{"formula": "Se_Si in the film at the a-Ti0.50Si0.50/Si interface (wide sample 1, site 1, coordination: 4 Ti, 3 Si)", "xc": "a tunnelling model on HSE06 with spin–orbit coupling", "log₁₀[ρc/(Ω cm²)]": -9.30}
{"formula": "As_Si at the a-Ti0.50Si0.50/Si contact (plane 3, site 4, 4 Si neighbours, sample 17)", "xc": "a tunnelling model on r²SCAN (VASP, relaxed)", "log₁₀[ρc/(Ω cm²)]": -9.36}
{"formula": "a-Ti0.50Si0.50/Si contact sample 7 with interstitial In in the film (site 1, neighbors: 3 Ti, 7 Si)", "xc": "a tunnelling model on r²SCAN (VASP, relaxed, spin orbit: False)", "log₁₀[ρc/(Ω cm²)]": -8.95}
{"formula": "Sb_Si at the a-Ti0.50Si0.50/Si contact (plane 4, site 1, 4 Si neighbours, sample 14)", "xc": "a tunnelling model on r²SCAN (VASP, relaxed, k points: 4, spin orbit: False)", "log₁₀[ρc/(Ω cm²)]": -9.48}
{"formula": "amorphous Ti0.62(Si,Ge)0.38 contact on Si0.5Ge0.5 (sample 4) with As in place of the plane-2 Si atom at site 3 (adjacent to 2 Ti, 1 Ge and 3 Si)", "xc": "a tunnelling model on HSE06 with spin–orbit coupling", "log₁₀[ρc/(Ω cm²)]": -8.92}
{"formula": "S_Si at the a-Ti0.50Si0.50/Si contact (plane 4, site 1, 4 Si neighbours, wide sample 9)", "xc": "a tunnelling model on r²SCAN (VASP, relaxed)", "log₁₀[ρc/(Ω cm²)]": -9.41}
{"formula": "Ga substituting for Si in the film (site 1, 2 Ge and 2 Si neighbors) of the amorphous Ti0.50(Si,Ge)0.50/Si0.5Ge0.5 contact (sample 11)", "xc": "a tunnelling model on r²SCAN (our DFT code, on VASP's structure, k points: 4)", "log₁₀[ρc/(Ω cm²)]": -9.25}